bare NiSi(010), in the setting Pnma, whose b is the shortest axis, reaction C4H9S* → C4H8 + SH* at a full inhibitor layer of butanethiol (bound by BuSH → C4H9S* + H*; 4.4 per nm²), 1.13 nm² cell / r2SCAN+rVV10 (remark: the slab has a lower form) / H-S distance of the bond formed in the reaction, in the product geometry 1.38 Å
bare Mo(110) slab, reaction C8H17S* → C8H16 + SH* at a full inhibitor layer of 1-octanethiol (bound by OctSH → C8H17S* + ½ H2; 5.9 per nm²), 1.54 nm² cell / r2SCAN+rVV10 / H-S distance of the bond formed in the reaction, in the product geometry 1.39 Å